With r2SCAN, we obtain for D03 Ta₃W a calculated band gap in the presence of spin-orbit coupling of 0.00 eV.
Calculations on Hf₂Te₃ (space group P2₁/m) with HSE06 yield a calculated band gap in the presence of spin-orbit coupling of 0.00 eV.
With HSE06, we obtain for InAl2B28 (space group P1) a calculated band gap in the presence of spin-orbit coupling of 0.00 eV.
Calculations on InPt₇Si₂ (space group I4/mmm) with r2SCAN yield a calculated band gap in the presence of spin-orbit coupling of 0.00 eV.
Calculations on BaIn₆Ir (space group P4/mmm) with r2SCAN yield a calculated band gap in the presence of spin-orbit coupling of 0.00 eV.
Calculations on B₂CoIrSr (space group I-4m2) with r2SCAN yield a calculated band gap in the presence of spin-orbit coupling of 0.00 eV.
Calculations on PtSe₅Y₆ (space group C2/m) with HSE06 yield a calculated band gap in the presence of spin-orbit coupling of 0.00 eV.
Calculations on CrGeHf (space group Pnma) with r2SCAN yield a calculated band gap in the presence of spin-orbit coupling of 0.00 eV.